Simulation summary

Within WC, Bi2O2Te (I4/mmm) (+1% uniaxial strain along [001]) is found to have a density of states within about 0.2 eV of the Fermi level of 0.071 states/eV per atom.

Within RS-DDH, Zn4SSe3 (P3m1, no. 156) (-1.5% biaxial strain in the (0001) plane, other dimensions held) is found to have a calculated smallest direct gap of 2.732 eV.

ScFeB2O6 (R-3) was studied in PBEsol (remark: not the ground state), where its net moment equals 0.50 μB/atom.

Within r2SCAN, LiH3SO (C2/m) (remark: doubtful) is found to have a hole mass (harmonic mean over directions) of 1.684 m_e.

Within BEEF-vdW, Zr3TiAg2Cu2 (I4mm, no. 107) is found to have a volume of 18.5 Å³/atom.

Within PBEsol, MgBiS2Br (C2/m, no. 12) is found to have a static permittivity of 23.2.

Within PBEsol, Ca2Li3 (P-3m1, no. 164) is found to have a density of states within about 0.2 eV of the Fermi level of 0.871 states/eV per atom, a Drude plasma energy (mean over directions) of 5.115 eV, a Drude plasma energy (in the basal plane) of 5.386 eV, a Drude plasma energy (along c) of 4.526 eV, a resistivity times mean free path, ρλ (mean over directions) of 11.41 10⁻¹⁶ Ω m² and a resistivity times mean free path, ρλ (in the basal plane) of 10.58 10⁻¹⁶ Ω m².

Within PBEsol, LaAuTe2 (Pnnm, no. 58) (remark: without LO-TO splitting) is found to have a top optical phonon of 180 cm-1.